{"formula": "wet-etch step in which aqueous F⁻ breaks the Hf-O bond of the HfO2 cluster model Hf(OH)3-OHf(OH)3", "case": "6 additional explicit water molecules, 1 M etchant, alternative to the lowest pathway found, incoming group binds to the metal first", "xc": "PBE0-D3(BJ)/SMD//B3LYP-D4", "remark": "this method missed its lab check; the metal has fewer neighbors than in many solids, so may react far more easily than its film; the metal may hold too few waters; ωB97M-V's barriers on metals are below measured ones; forms with a further bridge, which can be much lower, were left out", "largest free energy barrier at 25 °C measured from the reactants or any preceding minimum [kJ mol⁻¹]": 57.0}
{"formula": "amorphous In-Ga oxide (In:Ga = 1:5)", "case": "Ga atom (bonded to 4 O at 1.82 to 1.90 Å) (the 2nd highest in coupling of 3 such), defect-free, quenched sample 8", "xc": "HSE06 on r2SCAN geometries", "remark": "such values missed their lab check; a learned potential made the glass", "NQCC C_Q for Ga-71 [MHz]": 20.9}
{"formula": "the aqueous cleavage of the Si-O bond of Si(CH2Cl)(CH3)2-OSiH3 (a cluster model of a silylated oxide or low-k film) by water (helped by H3PO4)", "case": "3 further explicit waters, etchant at 1 mol/L, direct path with no adduct", "xc": "LC-ωPBE-D3(BJ)/SMD//B3LYP-D4", "remark": "this method missed its lab check; the change with temperature is unreliable", "base-10 logarithm of the per-bond Eyring rate in s⁻¹ at 80 °C and an etchant concentration of 1 mol L⁻¹": -3.9, "base-10 logarithm of the per-bond Eyring rate in s⁻¹ at 160 °C and an etchant concentration of 1 mol L⁻¹": -2.7}
{"formula": "initially bare tetragonal SrTiO3(001), SrO-ended, after adsorbing 9.9 HBr per nm²", "case": "1.21 nm² cell", "xc": "r2SCAN+rVV10", "remark": "a lower structure may exist; a rebuilt layer, which a real surface needn't reach", "average net charge from Bader analysis per added Br atom coordinated by 3 Sr and located over 0.6 Å lower than at least one of them [e]": -0.79, "mean Br–Sr bond distance for added Br coordinated to 3 Sr and lying more than 0.6 Å below at least one of them [Å]": 3.163}
{"formula": "2H-tungsten disulfide", "sg": "P63/mmc, No. 194", "case": "H interstitial (H(i)), net magnetization 1 μB (q = 0), 0 μB (q = -1)", "xc": "DD-r2SCAN + one-dimensional multiphonon theory with HSE06 coupling", "remark": "from an extrapolated curve; such values missed their lab check badly, and real capture can be far faster", "direct multiphonon electron capture cross-section at 300 K, charge state 0 [cm²]": 6.1e-16}
{"formula": "chlorine-passivated Si0.5Ge0.5(100)-2×1 surface (one Cl on each dimer atom)", "case": "O atom (bonded to 2 Si of the surface) of reacted N2O (split into N2 (with no bond to the surface) and O (on Si)), 0.82 nm⁻² coverage", "xc": "HSE06 ΔSCF on r2SCAN+rVV10 geometries", "remark": "not checked against measurements; one random arrangement of the alloy; other products may be lower", "O 1s core-level shift (CLS) from the line of O bound to N in gas-phase N2O [eV]": -4.56}
{"formula": "Si(CH3)2(OH)-OSiH3 (cluster model of a low-k organosilicate) undergoing aqueous Si-O bond cleavage by HO2⁻ that retains its O-O bond", "case": "associative pathway, 3 additional explicit waters, etchant concentration 1 mol/L", "xc": "ωB97M-V/SMD//B3LYP-D4", "remark": "this method missed its lab check", "largest free energy barrier at 25 °C measured from the reactants or any preceding minimum [kJ mol⁻¹]": 56.5, "base-10 logarithm of the per-bond Eyring rate in s⁻¹ at 25 °C and an etchant concentration of 1 mol L⁻¹": 2.9, "log10 of the bimolecular Eyring rate constant per bond (L mol⁻¹ s⁻¹, 25 °C, dilute limit)": 3.4}
{"formula": "amorphous indium gallium zinc oxide with an atomic ratio of In:Ga:Zn = 1:3:6", "case": "In atom (bonded to 5 O; to 6 O without the defect; 2.67 Å from the defect) at an O vacancy (charge +2; the missing O was bonded to 3 In and 1 Zn; nearest metals Zn at 2.4 Å, In at 2.4 Å, In at 2.5 Å, In at 2.7 Å and In at 2.9 Å)", "xc": "HSE06 on r2SCAN geometries", "remark": "such values missed their lab check, which had only other elements; a learned potential made the glass; includes a lasting rearrangement of the glass", "¹¹⁵In nuclear quadrupole coupling constant (C_Q) [MHz]": 267}
{"formula": "rutile titanium dioxide", "sg": "P42/mnm, No. 136", "case": "Ti-site Tc (Tc(Ti)), charge -1, spin 1, about D2h symmetry, nucleus: Tc with 6 O at 2.00 to 2.05 Å, part of the defect and with the most spin", "xc": "PBEsol on HSE06 geometries", "∫(ρ↑ − ρ↓) dV over the atom's Voronoi cell [electrons]": 1.470}
{"formula": "Ta2N (ditantalum nitride)", "sg": "P-31m, No. 162", "case": "Ta-site Na (Na(Ta))", "xc": "optB86b-vdW on r2SCAN geometries", "remark": "not checked against measurements", "Na impurity formation energy, referenced to bulk Na and bulk Ta [eV]": 2.41}
{"formula": "amorphous indium gallium zinc oxide with an atomic ratio of In:Ga:Zn = 5:1:6", "case": "O atom (bonded to 2 In, 1 Ga and 1 Zn; 3.26 Å from the defect) at interstitial H (charge -1; as a hydroxyl; nearest metals Zn at 2.3 Å, Zn at 2.6 Å, In at 2.7 Å, In at 2.9 Å and In at 2.9 Å)", "xc": "r2SCAN", "remark": "not checked against measurements; a learned potential made the glass; it may ionize in a larger cell; metals trap two of the electrons, and in HSE06 such forms are almost never as stable as charge +1; includes a lasting rearrangement of the glass; without the cell's charged background, about 0.2 eV higher per unit of positive charge; with the core hole its sign may differ", "initial-state contribution to the O 1s binding energy shift from the average over O atoms in the defect-free film [eV]": -0.14, "ΔEB(O 1s, initial state) with respect to the same site in the defect-free cell [eV]": 0.00}
{"formula": "AlN(10-10) with coadsorbed OH (one on each surface Al) and H (one on each surface N)", "case": "etch step *Al + *OH + HF(g) + NH3(g) → *Al-F + H2O(g) + NH3(g) (HF turning OH into H2O, with NH3 as the proton's relay), cell area 0.93 nm²", "xc": "HSE06-D3(BJ)//r2SCAN+rVV10", "remark": "not checked against measurements; the surface is metastable, as it has a lower form", "E_coads (both molecules before reaction, negative when bound) [eV]": -1.27, "net energy change from isolated reactants to isolated products [eV]": -0.38, "adsorbed product complex energy with respect to the isolated reactants [eV]": -1.38, "energy cost of releasing both volatile products from the surface into the gas phase [eV]": 1.00}